DFT results

compound  system  theory  distance between the Co and C atoms of the bond being broken [Å]  breaking-bond Co-C MBO  distance between the Si and Cl atoms of the bond being broken [Å]  breaking-bond Si-Cl MBO  length of the developing cobalt–chlorine bond [Å]  MBO(Co···Cl) for the bond being formed
transition state of the gas-phase reaction CoCp2 + SiCl(OSiH3)3 → CoCpCl + Si(OSiH3)3(cyclo[CHCHCHCHCH])  quartet path; second reactant: a molecular model of a chloride; surface modeled: silica  ωB97X-D3(BJ)  2.23  0.99  2.15  0.80  2.43  0.42